Calculated properties

Formula & Symmetry & System & Functional & Remark & Result \\
\hline
tetragonal MgPd8(100) & I4/mmm & 16.5 Å film & r²SCAN+SOC & - & vacuum work function 4.6 eV \\
La2PdCuGe2 & P-6m2 & neutral Pd interstitial, 24-atom cell & SG4 & - & DOS within ~0.4 eV of EF 0.588 states/eV per atom \\
tetragonal Co2LaPSi & I4mm & - & M06-SX & - & largest atomic spin magnetic moment 1.105 μB \\
orthorhombic GaN5Sc4(001) & Immm & 7.8 Å film & optPBE-vdW & - & ionization potential (IP) 3.5 eV \\
Hf5In3 & - & slab model of the (110) surface, about 11 Å thick ({100} on the underlying cubic axes), with Mg for the outermost In & WC & - & vacuum work function 3.3 eV \\
CaPtSn & P31m & As substituting for Sn, 1 in 9 & MS-PBEl & - & DOS within ~0.4 eV of EF 0.456 states/eV per atom \\
tetragonal GaRu3Ti2(101) & P4/mmm & 11.5 Å film & HSE06 hybrid DFT & - & DOS within ~0.2 eV of EF 0.324 states/eV per atom \\
Co2AlGe & Fm-3m & Ga substituting for Al, 1 in 8 & r²SCAN+rVV10 & - & DOS within ~0.4 eV of EF 0.304 states/eV per atom; spin polarisation near the Fermi level 36.55 %; net spin magnetic moment per cell 11.07 μB; largest atomic spin magnetic moment 0.809 μB \\
monoclinic BiIn4(010) & C2/m & 4.7 Å film & DFT (PBEsol) & - & mean nearest-neighbour (NN) spacing 3.071 Å; z_max − z_min of the slab's atomic positions 2.588 Å; min. internuclear distance 3.026 Å \\
hexagonal Cu2SnZr & P6_3/mmc & neutral Sn vacancy defect (VSn), 32-atom cell, from the pure elements & MACE-MPA-0 (machine-learned potential) & - & formation energy 1.9 eV \\
rhombohedral Al2As5BGa2(11-20) & R3m & 7.8 Å film & r2SCAN meta-GGA & - & ionization potential (IP) 5.4 eV \\
tetragonal GaInNa2Se4(100) & I-4 & 10.1 Å film & BEEF-vdW & doubtful: it includes the strain energy of another functional's geometry & γ_surf 0.4 J/m2 \\